{"formula": "bare TiN(100) versus amorphous Si3N4 with 4.3 NH2 and 4.3 NH per nm²", "case": "initial uptake of bis(ethylcyclopentadienyl)ruthenium after the inhibitor N,N-dimethylaniline (100 Pa; a layer with a one-molecule gap in each cell wherever it stays), precursor at 10 Pa", "xc": "transition-state theory on r2SCAN+rVV10 (no better than guessing on published processes)", "remark": "this method missed its lab check on sticking probabilities; first steps on ideal surfaces, not a film's selectivity; one patch of a glass that a learned potential made; the limits are for a further step that takes 1 s or no time; the slab has a lower form; this approach missed its lab check on selectivity", "lower limit of log10 of the uptake rate on TiN(100) over that on Si3N4 at 150 °C": 16.6, "lower limit of log10 of the uptake rate on TiN(100) over that on Si3N4 at 250 °C": 13.5, "upper bound on log10(r_TiN(100)/r_Si3N4) at 150 °C": 21.8, "upper bound on log10(r_TiN(100)/r_Si3N4) at 250 °C": 17.7}